{"formula": "interstitial O atom in the vicinity of the a-HfO₂/a-Al₂O₃ interface", "case": "5.8 Å into amorphous HfO₂ from interface 1, bonded to 3 Hf + 1 O at charge +2 and to 4 Hf at charge -2, E_F at the VBM of amorphous HfO₂, vs O₂ molecules", "xc": "HISS", "remark": "one site in one model; not checked against measurements", "formation energy (q = +2) [eV]": -2.44, "formation energy (q = +1) [eV]": -0.66, "formation energy (q = 0) [eV]": 0.71}
{"formula": "F_i in a-In-Ga-Zn-O (In:Ga:Zn = 2:2:1)", "case": "site where it relaxes to a fluoride ion in the -1 charge state, d(F–In) = 2.19, 2.23, 2.46 Å, E_F = E_C, μ_F = ½E(F₂)", "xc": "r2SCAN", "remark": "a learned potential made the glass; not checked against measurements; one site in one model", "defect formation energy, q = -1 [eV]": -3.19}
{"formula": "H_i close to the Ge(001)–Al₂O₃ boundary", "case": "0.7 Å into the amorphous Al2O3 from interface 1, the upper (001) face of Ge against Al2O3, bonded to 1 O at charge +1, bonded to 1 O at charge -1, Fermi level at the VBM of Ge, against H2 molecules", "xc": "HISS", "remark": "one site in one model; includes a wider rearrangement of the stack; the H stays a proton, with its electrons on the stack's own atoms; not checked against measurements", "formation energy (q = 0) [eV]": 0.18}
{"formula": "HCO adsorbed on Ir(111) precovered with 2.9 PF3 per nm²", "case": "1.03 nm² cell", "xc": "r2SCAN+rVV10//rev-vdW-DF2", "remark": "the same calculation in rev-vdW-DF2 missed its lab check on clean surfaces", "energy of formation from CH₄(g), H₂O(g) and H₂(g) [eV]": 1.22, "adsorption energy relative to that on the clean surface (positive = destabilized) [eV]": 0.03}
{"formula": "atomic Rh adsorbed on Si-terminated MnP-type RhSi(011) (axes b < a < c) precovered with 15.2 Si per nm²", "case": "lateral cell area: 1.58 nm²", "xc": "RPBE//rev-vdW-DF2", "remark": "the same calculation in rev-vdW-DF2 missed its lab check on clean surfaces", "formation energy, Rh(s) reference [eV]": -0.77, "adsorption energy relative to that on the clean surface (positive = destabilized) [eV]": -1.31}
{"formula": "a C vacancy near the interface of SiO2 on 4H-SiC(11-20)", "case": "6.9 Å into the 4H-SiC from interface 1, at a site bonded to 4 Si, Fermi level at the VBM of 4H-SiC, against graphite", "xc": "r2SCAN", "remark": "one site in one model; not checked against measurements", "formation energy (q = +2) [eV]": 2.34, "formation energy (q = +1) [eV]": 3.48, "formation energy (q = 0) [eV]": 4.82, "formation energy (q = -1) [eV]": 7.16, "formation energy (q = -2) [eV]": 9.49}
{"formula": "SiCl adsorbed on Si-terminated tetragonal WSi2(112) precovered with 12.9 O per nm²", "case": "1.24 nm² cell", "xc": "r2SCAN+rVV10//rev-vdW-DF2", "remark": "the same calculation in rev-vdW-DF2 missed its lab check on clean surfaces; the surface itself rearranges; the layer rearranges into a higher form than its reference, and a lower one may exist; an adsorbed state may be short-lived; may include a further rebuilding of the surface", "energy of formation from SiH₄(g), HCl(g) and H₂(g) [eV]": -0.65, "adsorption energy relative to that on the clean surface (positive = destabilized) [eV]": 0.51}
{"formula": "H atom on Cp-precovered (3.0 nm⁻²) Al/Sc-terminated Al₃Sc(111)", "case": "lateral cell area: 2.03 nm²", "xc": "r2SCAN+rVV10//rev-vdW-DF2", "remark": "the same calculation in rev-vdW-DF2 missed its lab check on clean surfaces; the surface itself rearranges; may include a further rebuilding of the surface", "formation energy relative to H₂(g) [eV]": -0.38}